DFT results

compound, symmetry, theory, result
Se6 Sn1 Tl2 Zr2, No. 12, r²SCAN, r2SCAN Eg w/o SOC 1.15 eV
Zr3Mn6P5, Pmmn, r²SCAN, magnetic moment 0.26 Bohr magnetons per atom
Ba6 Ce1 O8, No. 225, r2SCAN shifted to the HSE06 gap, direct absorption edge (α = 10 μm⁻¹) 4.84 eV; α_dir(589 nm) 0.00 per μm; photovoltaic efficiency limit of a 0.5 μm film from direct optical transitions 0.0 %
Cl8 Ge1 Mn3, No. 166, HSE, max abs(m) in Mn atomic spheres 4.51 μB
calcium disilicide, No. 212, r²SCAN, absorption cross section per unit volume of a small sphere in water from 400 to 700 nm 8.6 μm²/μm³; absorption cross section per unit volume of a small sphere in water from 700 to 1350 nm 1.7 μm²/μm³
GaV2O5, P-1, r2SCAN+U, electron effective mass me* (3° off the b-axis) 1.7 m_0; electron effective mass at 13° from the a axis 1.9 m_0
Co1 Ga2 Ni1 Y1, No. 119, r²SCAN, elastic shear modulus 44.3 GPa; Young modulus 117 GPa; Poisson's ratio σ 0.32; D_calc 7.09 g/cc; bulk modulus −V(∂P/∂V) 109 GPa; universal anisotropic index 0.18
Co1 Cs2 O4 Zn1, No. 70, r2SCAN+U shifted to the HSE06 gap, refractive index extrapolated to infinite wavelength 1.83; clamped-ion dielectric permittivity ε(∞) 3.35; refractive index at 589 nm 1.91; birefringence in the long-wavelength limit 0.203; Δn(589 nm) 0.264; Abbe coefficient 11
YPdPt4, P-6m2, r²SCAN, ρ × λ (worst axis) 14.4 ×10⁻¹⁶ Ω m²
Ga1 Rh5 Y2 Zn2, No. 127, r²SCAN, electron occupation of the 4s subshell per gallium atom 1.2; band center ε_4s − EF of occupied Ga states -6.78 eV; electron occupation of the 4p subshell per gallium atom 2.2; band center ε_4p − EF of occupied Ga states -3.02 eV
Al1 O6 Ti1 V2, No. 146, r2SCAN+U, effective mass of electrons 12.00 m_0
Cs1 La1 O12 P4, No. 4, r²SCAN, second-order elastic constant C11 88.4 GPa; second-order elastic constant C12 32.1 GPa; second-order elastic constant C13 25.3 GPa; second-order elastic constant C22 79.3 GPa; second-order elastic constant C23 30.6 GPa; second-order elastic constant C33 70.3 GPa
Cu3 Fe2 Pt2, No. 12, r²SCAN, magnetic moment 0.98 Bohr magnetons per atom
Sr2AgIn3, Cm, r²SCAN, dNN(Ag–In) 2.85 Å; nearest-neighbour spacing d(In–In) 2.95 Å; dNN(Sr–In) 3.39 Å
In2 Te1, No. 63, r2SCAN+rVV10, volume 29.9 A^3/atom
C₆H₄CuN₆O₄, No. 12, r2SCAN+rVV10, dNN(C–H) 1.08 Å; dNN(O–N) 1.23 Å; dNN(C–N) 1.33 Å; nearest-neighbour spacing d(C–C) 1.39 Å; dNN(Cu–N) 1.99 Å
Ag1 Au2 Sr3, No. 65, r²SCAN, ε1 at 633 nm -1.2; ε″(633 nm) 6.6
RbNa2GaO3, Cmcm, r²SCAN, zz component of the Rb electric-field-gradient tensor in its principal axis system -10.9 ×10²¹ V/m²; EFG asymmetry parameter η at the Rb site 0.02; absolute value of eQV_zz/h at the rubidium nucleus 35.2 MHz; highest ν_NQR(Rb) 17.6 MHz; zz component of the Na electric-field-gradient tensor in its principal axis system 0.95 ×10²¹ V/m²; EFG asymmetry parameter η at the Na site 0.52
F5 Mn1 Sr1, No. 15, HSE, calculated bandgap energy 4.02 eV
Ag1 Mg1 O6 Pt2, No. 65, r²SCAN, mean local plus induced spin moment per Ag atom 1 μB
Cl7 K3 Pa1, No. 8, r2SCAN+rVV10 shifted to the HSE06 gap, direct absorption edge (α = 1 μm⁻¹) 4.94 eV; calculated absorption onset relative to the band gap 1.67 eV; direct absorption edge (α = 10 μm⁻¹) 4.99 eV; α_dir(589 nm) 0.00 per μm; photovoltaic efficiency limit of a 0.5 μm film from direct optical transitions 0.3 %
AgMnS2, C2/m, r²SCAN, average volume of silver atoms by Bader partitioning 23.6 Å3; average volume of manganese atoms by Bader partitioning 9.9 Å3; average volume of sulfur atoms by Bader partitioning 22.6 Å3
tricalcium dinitride, No. 12, r²SCAN, electron effective mass at 4° from the normal to the bc plane 0.28 m_0; electron effective mass along b 0.35 m_0; electron effective mass in a direction tilted 4 degrees from the c axis 0.37 m_0
Ba3Rh2Sn4, C2/m, r²SCAN, average volume of barium atoms by Bader partitioning 29.1 Å3; average volume of rhodium atoms by Bader partitioning 24.6 Å3; average volume of tin atoms by Bader partitioning 33.6 Å3
Be1 Rb1 S4 U1, No. 11, r2SCAN shifted to the HSE06 gap, refractive index extrapolated to infinite wavelength 2.83; clamped-ion dielectric permittivity ε(∞) 8.00; refractive index at 589 nm 2.93; birefringence in the long-wavelength limit 0.696; Δn(589 nm) 0.658; direct absorption edge (α = 1 μm⁻¹) 1.01 eV
C₁₉H₁₆CrO₃Si, No. 2, r2SCAN+rVV10, dNN(H–C) 1.08 Å; dNN(C–O) 1.16 Å; nearest-neighbour spacing d(C–C) 1.22 Å; dNN(Cr–C) 1.82 Å; dNN(Si–C) 1.82 Å
Ni3 Y3 Zn1, No. 63, r²SCAN, "Drude plasma frequency 3.16 eV; vF,rms 3.52 ×10⁵ m/s; product of electrical resistivity ρ and carrier mean free path λ 18.5 ×10⁻¹⁶ Ω m²; ωp,min 2.15 eV; largest principal value of ωp 4.41 eV; ρ × λ (best axis) 10.3 ×10⁻¹⁶ Ω m²"
Bi5 Nb3 O15, No. 30, r2SCAN+rVV10, ΔEf -2.13 eV atom⁻¹
F4 H1 O1 Rb1 Te1, No. 15, r²SCAN, volume 16.5 A^3/atom
Co1 Ir1 Ru1, No. 63, r²SCAN, zz component of the Co electric-field-gradient tensor in its principal axis system -1.61 ×10²¹ V/m²; EFG asymmetry parameter η at the Co site 0.02; absolute value of eQV_zz/h at the cobalt nucleus 16.3 MHz; highest ν_NQR(Co) 3.50 MHz; zz component of the Ru electric-field-gradient tensor in its principal axis system 1.43 ×10²¹ V/m²; EFG asymmetry parameter η at the Ru site 0.73
Cs3 F7 Ni1, No. 127, r2SCAN+U, electron effective mass mn* (density of states) 32 m_0; 300 K effective density of conduction-band states NC 4.5e+21 cm^-3; energy offset of the second conduction band from the first 0.00 eV; hole effective mass mp* 3.0 m_0; density of states effective mass of holes 16 m_0; NV (300 K) 1.6e+21 cm^-3
TiVSnC, P-3m1, r²SCAN, D(EF) 0.46 per eV per atom